Calculated properties

Formula & Space group & System & Method & Remark & log₁₀ of the permeability Φ (atoms m⁻¹ s⁻¹) at 100 °C & log₁₀ of the permeability Φ (atoms m⁻¹ s⁻¹) at 400 °C & log₁₀ of the permeability Φ (atoms m⁻¹ s⁻¹) at 800 °C \\
\hline
IrSi & Pnma & S migration by the interstitial mechanism, on the way S takes a site of Si and pushes that atom out, in the fastest direction, along [001], under 1 bar each of H2S and H2, as if the solution stayed dilute and no compound formed & r²SCAN+rVV10 + harmonic transition-state theory on rescaled r²SCAN geometries and vibrations & not checked against measurements; one saddle of the network is mostly a move of host atoms, with an assumed prefactor & -45.4 & -16.4 & -2.9 \\
Ta2N & P-31m & B migration by the interstitial mechanism, at rest B takes a site of N and pushes that atom out, in the fastest direction, within the (001) plane, under 1 bar each of B2H6 and H2, as if the solution stayed dilute and no compound formed & r²SCAN + harmonic transition-state theory & not checked against measurements; the lowest interstitial has a host atom off its site, which may take a high barrier to reach; in the undisturbed crystal it would dissolve less, bind to vacancies more strongly and perhaps move faster; reaching this path from the most stable site may cost more; beyond the dilute limit, so only a formal value & -13.8 & 4.5 & 13.1 \\
Os-Al compound OsAl & #221 & migration of the bromine interstitial, p(Br$_2$) = 1 bar, dilute-solution approximation, compound formation neglected & r²SCAN + harmonic transition-state theory & not checked against measurements; the small cell strains the interstitial, raising its energy; the small cell strains the saddle, raising its energy & -109.1 & -52.8 & -26.6 \\
NbN (niobium nitride) & #187 & migration of the chlorine interstitial, kick-out configuration with Cl in place of N at the energy minimum, transport along the fastest axis [001], HCl/H$_2$ atmosphere with 1 bar of each gas, hypothetical dilute solution with no compound forming & r²SCAN + harmonic transition-state theory & not checked against measurements; the small cell strains the interstitial, raising its energy; the small cell strains the saddle, raising its energy; a lower path may have been missed; reaching this path from the most stable site may cost more & -154.3 & -77.8 & -42.3 \\